Simulation summary

a 4-atom Sb cluster on β-Si3N4(10-10) with 4.5 NH2 and 4.5 NH per nm², lowest form found, unreacted with the surface by r2SCAN+rVV10 (remark: this method missed its lab check) → cluster binding energy per atom vs. separated adatoms on the surface (positive = bound) 2.03 eV, detachment energy of one atom to an isolated adatom 2.94 eV, cluster binding energy per atom with respect to atoms in vacuum (> 0 if bound) 2.44 eV, fragmentation energy into adsorbed clusters of 2 and 2 atoms 2.55 eV